Calculated properties

Q: What does DD-PBE0 on HSE06 geometries give for Ge on Si's site next to interstitial Cr in diamond cubic Si (Fd-3m) (charge +1, spin 5/2, about C2v symmetry, nucleus: Si with 4 Si at 2.35 to 2.36 Å, 4.53 Å from the atom with the most spin, mean of 4 alike) (remark: the isotropic part lacks core polarization)?
A: The ²⁹Si a$_{iso}$ is -2.78 MHz and the anisotropic HF interaction constant b for ²⁹Si (defined by A∥ = a + 2b) is -0.20 MHz.